Calculated properties

PaOBrCl (R3m)
functional: r2SCAN+rVV10
bandgap calculated with spin–orbit coupling (SOC): 0.00 eV

AgTeCl6 (C2/m)
functional: r2SCAN+rVV10
bandgap calculated with spin–orbit coupling (SOC): 0.00 eV

Ag2OsSc8 (C2/m)
functional: r²SCAN
bandgap calculated with spin–orbit coupling (SOC): 0.00 eV

MnK2I2Br4 (C2/m)
functional: r2SCAN+U+rVV10
bandgap calculated with spin–orbit coupling (SOC): 0.00 eV